1. single Ru adatom on Cu(111) with 0.25 ML Au substituted into the top layer: r²SCAN+rVV10 (remark: the added element's arrangement is assumed) distance to the nearest Cu atom (at its lowest site) 2.43 Å, height above the clean surface's outermost atom (at its lowest site) 1.64 Å, Bader charge (at its lowest site) 0.20 e, magnitude of its Hirshfeld spin moment (at its lowest site) 2.57 μB